First-principles data

2H-MoTe2 (P63/mmc) with As on 1.56% of the Te sites (4.1×10²⁰ cm⁻³), bulk layered crystal, periodic array of neutral dopants, at the undoped r2SCAN+rVV10 lattice, no spin-orbit coupling
functional: r2SCAN on r2SCAN+rVV10 geometries
remark: not checked against measurements
doping-induced valence band edge shift (aligned at the host cores): 0.081 eV
fraction of spectral weight preserved at the valence band edge: 84 %
fraction of the valence band edge state on arsenic: 3.7 %
valence band edge spin splitting (minority minus majority): 0.039 eV
doping-induced conduction band edge shift (aligned at the host cores): 0.022 eV
Bloch character retained by the conduction band edge: 98 %

1.3×10²¹ cm⁻³ S-doped SiC (polytype 4H, P63mc, C-site dopant fraction 2.78%), periodic array of neutral dopants, site beside 4 Si (hexagonal), at the undoped r2SCAN lattice, site symmetry m, no spin-orbit coupling
functional: LAK on r2SCAN geometries
remark: not checked against measurements; another form is close in energy, and other methods may prefer it
doping-induced valence band edge shift (aligned at the host cores): -0.062 eV
fraction of spectral weight preserved at the valence band edge: 97 %
fraction of the valence band edge state on sulfur: 2.9 %

MoS2 (2H polytype, P63/mmc) containing 5.8×10²⁰ Re atoms per cm³ on 3.12% of its Mo lattice sites, bulk layered crystal, periodic array of neutral dopants, at the undoped r2SCAN+rVV10 lattice, no spin-orbit coupling
functional: LAK on r2SCAN+rVV10 geometries
remark: not checked against measurements
doping-induced valence band edge shift (aligned at the host cores): -0.027 eV
fraction of spectral weight preserved at the valence band edge: 99 %
fraction of the valence band edge state on rhenium: 1.7 %
valence band edge spin splitting (minority minus majority): 0.035 eV
doping-induced conduction band edge shift (aligned at the host cores): -0.031 eV
Bloch character retained by the conduction band edge: 93 %

crystalline InAlP2 (P-4m2) with 3.4×10²⁰ cm⁻³ of Zn impurities at 3.12% In-site occupancy, ordered alloy, periodic array of neutral dopants, at the undoped r2SCAN lattice, no spin-orbit coupling
functional: LAK on r2SCAN geometries
remark: not checked against measurements
doping-induced valence band edge shift (aligned at the host cores): 0.052 eV
fraction of spectral weight preserved at the valence band edge: 95 %
fraction of the valence band edge state on zinc: 2.1 %
doping-induced conduction band edge shift (aligned at the host cores): 0.033 eV
Bloch character retained by the conduction band edge: 100 %
zinc character of the conduction band edge: 0.5 %

Br-doped In2O3 (Ia-3, 4.8×10²⁰ cm⁻³, 1.04% of O sites substituted), periodic array of neutral dopants, at the undoped r2SCAN lattice, no spin-orbit coupling
functional: r2SCAN
remark: not checked against measurements
doping-induced valence band edge shift (aligned at the host cores): -0.014 eV
fraction of spectral weight preserved at the valence band edge: 97 %
fraction of the valence band edge state on bromine: 1.4 %
doping-induced conduction band edge shift (aligned at the host cores): -0.009 eV
Bloch character retained by the conduction band edge: 99 %
bromine character of the conduction band edge: 0.4 %

In-site-doped InP (F-43m) with 3.1×10²⁰ Al atoms per cm³ (1.56% of that sublattice), periodic array of neutral dopants, at the undoped r2SCAN+rVV10 lattice, no spin-orbit coupling
functional: r2SCAN
remark: not checked against measurements
doping-induced valence band edge shift (aligned at the host cores): -0.010 eV
fraction of spectral weight preserved at the valence band edge: 99 %
fraction of the valence band edge state on aluminum: 0.1 %
doping-induced conduction band edge shift (aligned at the host cores): 0.004 eV
Bloch character retained by the conduction band edge: 100 %
aluminum character of the conduction band edge: 0.4 %